## otherwise clean silicon (001) surface with (2×1) terraces separated by rebonded SB steps, reaction SiH2Cl* → SiHCl* + H* (decomposition of an adsorbed fragment; the group's H moves to a surface Si atom that is two bonds from its site, and its Si atom bonds to a surface Si atom that is bonded to its site) at two neighbouring rebonded atoms at a step's foot (Si-SiH2Cl and Si-Cl), 4.73 nm² supercell
rev-vdW-DF2//r²SCAN+rVV10 results
remark: not checked against measurements; a bare dimer is flat rather than buckled in some state; its electronic state is in doubt; the steps were kept buckled, though a level form with spins is lower in some methods
energy of the products relative to the reactants: -0.56 eV
E$_{rxn}$ to the product, at the best site located: -0.42 eV

## a-InGaZnO$_{4}$ (cooling rate 3 K/ps), O atom (bonded to 2 Ga and 1 Zn; 2.31 Å from the defect) at an O vacancy (charge 0; the missing O was bonded to 2 Ga and 1 Zn; nearest metals Ga at 1.4 Å, Zn at 1.4 Å, Ga at 2.1 Å, Zn at 3.5 Å and Zn at 3.6 Å)
LAK on r²SCAN geometries results
remark: such values missed their lab check; a learned potential made the glass
¹⁷O quadrupole coupling constant (C_Q): -5.94 MHz

## amorphous SiO$_{2}$ with 4.1 OH/nm², (cyclopentadienyl)tris(dimethylamido)hafnium adsorbed on a full inhibitor layer of benzotriazole (bound by benzotriazole + OH* → C6H4N3* + H2O; 2.1 per nm²), surface cell area 1.45 nm²
r²SCAN+rVV10 results
remark: one patch of a glass that a learned potential made; the slab has a lower form
nearest-neighbour distance from the molecule's H to inhibitor N: 2.40 angstrom
z(Hf, precursor) − z(top heavy atom, undisturbed layer): 0.5 angstrom
adsorbate net charge from Bader analysis: 0.02 e

## Co (isolated adatom) on HfO$_{2}$ (monoclinic, bare ($\bar{1}$11) face), adsorbed without reacting with the surface
PBEsol results
remark: the same calculation in r2SCAN+rVV10 missed its lab check; rests on an intact structure that is metastable against reacting with the surface
energy gain on adsorption of an isolated atom, E(slab) + E(free atom) − E(adatom/slab): 2.11 eV

## overall ALD reaction RuO$_{4}$(g) + 8 HCOOH(g) → Ru(s) + 8 CO$_{2}$(g) + 4 H$_{2}$(g) + 4 H$_{2}$O(g)
ωB97M(2) with measured sublimation enthalpies results
remark: the same calculation in ωB97M-V missed its lab check
reaction enthalpy at 298 K: -8.49 eV

## reaction H$_{2}$O* + Br* → HBr* + OH* on Mo(110) precovered with 6.2 Br per nm², supercell area of 1.12 nm²
r²SCAN+rVV10//rev-vdW-DF2 results
remark: not checked against measurements
reaction energy with each species adsorbed separately: 1.16 eV

## tailed-C7 adsorbed on Ir(211), tailed-C7: a ring of six bare carbon atoms with a seventh on it
rev-vdW-DF2 results
net QTAIM charge on the adsorbate: -1.03 e
ΔWF on adsorption, 1.09 nm² per adsorbate: -0.05 eV
highest unscaled harmonic adsorbate frequency ω$_{max}$: 1287 1/cm

## the product complex of the gas-phase ligand exchange MoO2Br2 + Zn(C2H5)2 → MoO2(C2H5)Br + Zn(C2H5)Br, singlet
ωB97M-V//ωB97X-D3(BJ) results
remark: not checked against measurements
enthalpy at 298 K with respect to the infinitely separated reactants: -106.3 kJ mol⁻¹

## amorphous TiO$_{2}$ with 4.1 OH/nm², reaction Ru(tmm)(CO)3 → Ru(tmm)(CO)2* + CO (Ru(tmm)(CO)3 = tricarbonyl(trimethylenemethane)ruthenium) at a full inhibitor layer of aniline (bound by aniline + OH* → C6H6N* + H2O; 2.7 per nm²), surface cell area 1.46 nm²
HSE06-D3(BJ)//r²SCAN+rVV10 results
remark: not checked against measurements; from a constrained structure, not a true saddle; one patch of a glass that a learned potential made
transition-state energy referenced to the reactants at infinite separation: 0.95 eV
ΔE‡ (from the adsorbed state): 1.92 eV
ΔE$_{TS}$, inhibited minus uninhibited surface, each at its best site: 0.15 eV

## amorphous 5:1:6 indium-gallium-zinc oxide, O atom (bonded to 4 Zn at 1.89 to 2.03 Å) (the lower in coupling of 2 such), non-defective cell, melt-quench realization 2
r²SCAN with semicore states results
remark: such values missed their lab check; a learned potential made the glass
¹⁷O quadrupole coupling constant (C_Q): -1.06 MHz